Task: estimate the hybrid DFT (HSE06) result for Zn4HgS3Se2 (Imm2, orthorhombic).
Answer: formation energy from the elements -0.79 eV per atom

Task: estimate the rMS-RPBEl result for SrMg2Au2Pb2 (R-3m).
Answer: formation energy from the elements -0.46 eV per atom